[DD-PBE0 on HSE06 geometries] monoclinic HfO2 in P21/c, Al on Hf's site next to interstitial Cu, charge +3, spin 1/2, about C1 symmetry: spin population summed over all Al atoms = 0.00 electrons, spin population summed over all Cu atoms = 0.00 electrons, spin population summed over all Hf atoms = -0.03 electrons, spin population summed over all O atoms = 1.03 electrons
[PBEsol on HSE06 geometries] alpha-Al2O3 in No. 167, Bi at the Al position, q = +1, S = 1/2, approximately C3 symmetry: spin population summed over all Al atoms = 0.00 electrons, spin population summed over all Bi atoms = 0.23 electrons, spin population summed over all O atoms = 0.77 electrons
[PBEsol on HSE06 geometries] wurtzite AlN in P63mc, Hf on Al's site next to Zr on Al's site, charge 0, spin 1, about Cs symmetry (remark: the ground state is unsure): spin population summed over all Al atoms = 0.31 electrons, spin population summed over all Hf atoms = 0.45 electrons, spin population summed over all N atoms = 0.53 electrons, spin population summed over all Zr atoms = 0.71 electrons
[r2SCAN on HSE06 geometries] cubic diamond (carbon), defect pair of a substitutional Al dopant and a substitutional N dopant (AlC–NC), charge -1, spin 1/2, about Cs symmetry: spin population summed over all Al atoms = 0.00 electrons, spin population summed over all C atoms = 0.80 electrons, spin population summed over all N atoms = 0.20 electrons
[PBEsol on HSE06 geometries] hexagonal boron nitride, defect pair of Al substituting for B and Be substituting for B (AlB–BeB), at the measured lattice, charge 0, spin 1/2, about C1 symmetry: spin population summed over all Al atoms = 0.01 electrons, spin population summed over all B atoms = 0.04 electrons, spin population summed over all Be atoms = 0.01 electrons, spin population summed over all N atoms = 0.94 electrons
[r2SCAN on HSE06 geometries] ordered Hf0.5Zr0.5O2 in #7, defect pair of Al substituting for Zr and W substituting for Hf (AlZr–WHf), polar orthorhombic phase, Hf and Zr in alternate (001) planes, charge +2, spin 1/2, about C1 symmetry: spin population summed over all Al atoms = -0.01 electrons, spin population summed over all Hf atoms = -0.01 electrons, spin population summed over all O atoms = 1.03 electrons, spin population summed over all W atoms = 0.00 electrons, spin population summed over all Zr atoms = -0.01 electrons
[DD-PBE0 on HSE06 geometries] hexagonal La2O3 in P-3m1, Al on La's site next to a vacancy of O, charge +1, spin 1/2, on the O site with 6 La at a mean 2.73 Å, about Cs symmetry: spin population summed over all Al atoms = 0.01 electrons, spin population summed over all La atoms = 0.70 electrons, spin population summed over all O atoms = 0.29 electrons
[DFT-HSE06] monoclinic zirconia in #14, defect pair of Al substituting for Zr and Cl substituting for O (AlZr–ClO), charge +1, spin 1/2, on the O site with 3 Zr at a mean 2.09 Å, about C1 symmetry (remark: this charge is never the stable one): spin population summed over all Al atoms = 0.00 electrons, spin population summed over all Cl atoms = 0.05 electrons, spin population summed over all O atoms = 0.98 electrons, spin population summed over all Zr atoms = -0.03 electrons